DFT results

Compound & Space group & System & Functional & Remark & Result \\
\hline
GeI₃ + Br⁻ channel of DEA to gaseous GeBrI₃ & - & - & B2GP-PLYP-D3(BJ)//ωB97X-D3(BJ) & not checked against measurements & 0 K thermochemical threshold energy -0.30 eV \\
RhSi (rhodium silicide) & Pnma, No. 62 & antisite Si on the Rh sublattice (SiRh) & RPBE + dilute-defect thermodynamics & not checked against measurements & effective defect formation energy in the stoichiometric compound at low temperature 2.61 eV \\
HfO₂(1̄11) (monoclinic, hydroxylated, terminal OH 2.3/nm², bridging OH 2.3/nm²) & - & band of the Hf-O stretch of OH bonded to Hf (mixed with the torsion of OH bonded to Hf; one mode per cell) at the reacting site before the step O-H* + SiMe2(NMe2)2 → O-SiMe2(NMe2)* + HNMe2, 1.3 nm² surface cell & r2SCAN+rVV10 & not checked against measurements & infrared band strength per cell for out-of-plane polarisation 2.7 km/mol \\
gas-phase reaction TiCl3(hmds) → TiCl3 + hmds & - & hmds: bis(trimethylsilyl)amido & ωB97M(2)//PBE0-D3(BJ) & not checked against measurements & ΔH_diss(298 K) of the bond 380.3 kJ/mol \\
the gas-phase reaction MoO(NMe2)4 → MoO(NMe2)3 + NMe2 & - & - & a collision-limit estimate on PBE0-D3(BJ) & not checked against measurements & log10 of an upper bound on the high-pressure rate constant in s⁻¹ at 200 °C 5.8; log10 of an upper bound on the high-pressure rate constant in s⁻¹ at 300 °C 8.3; log10 of an upper bound on the high-pressure rate constant in s⁻¹ at 400 °C 10.0 \\
an isolated pair of neutral K and W atoms & - & lowest electronic state found, classical scattering by the repulsive part of the potential, by centre-of-mass energy & scalar-relativistic ωB97M-V & not checked against measurements & diffusion cross section at 100 eV 4.32 Å²; diffusion cross section at 300 eV 2.65 Å²; diffusion cross section at 1000 eV 1.43 Å²; diffusion cross section at 3000 eV 0.745 Å² \\
O-covered Ir(111) (0.25 ML, fcc sites, 2×2) & - & C atom (in C2H5Zn; bonded to 3 H and C) of reacted ZnEt2 (split into C2H5Zn (on Ir) and C2H5 (on Ir)), adsorbed at a surface density of 0.98 × 10¹⁴ per cm² & RPBE ΔSCF on r2SCAN+rVV10 geometries & not checked against measurements; other products may be lower & ΔE_B(C 1s) relative to C bonded to 3 H and C in ZnEt2(g), after adding the adsorbate-free surface's work function Φ -1.11 eV \\
clean amorphous InGaZnO₄ surface after O-to-S exchange at 1.7 sites per nm² & - & reaction O(surface) + H2S(g) → S(surface) + H2O(g), 1.16 nm² supercell & HSE06//r2SCAN+rVV10 & not checked against measurements; one patch of a glass that a learned potential made & average reaction energy from zero to this coverage -1.43 eV; ΔE_r averaged over the coverage interval starting at 0.9 nm⁻² and ending at this coverage -1.38 eV \\